First-principles data

Within r2SCAN+rVV10, a top Al atom (originally bonded to 3 O and 3 F) carrying 3 SCH3 (the surface has 3 F fewer) on fluorinated α-Al₂O₃ (0001) surface with an F coverage of 15.3 nm⁻² (1.37 nm² slab cell) is found to have a Bader charge of the Al atom of 2.42 e, a summed ligand Bader charge of -2.25 e, an outward displacement Δz of the aluminum atom of 2.44 Å, a bond length from the Al atom to its nearest bonded surface atom of 1.72 Å and a number of remaining Al–surface bonds of 1. A top Al atom (originally bonded to 6 F) carrying 3 CH3COO (the surface has 3 F fewer) on α-AlF₃(011̄2) at its sixfold-coordinated site (1.92 nm² slab cell) was studied in r2SCAN+rVV10 (remark: a state may be metastable), where its Bader charge of the Al atom equals 2.64 e, its summed ligand Bader charge equals -2.52 e, its outward displacement Δz of the aluminum atom equals -0.01 Å, its bond length from the Al atom to its nearest bonded surface atom equals 1.79 Å and its number of remaining Al–surface bonds equals 3.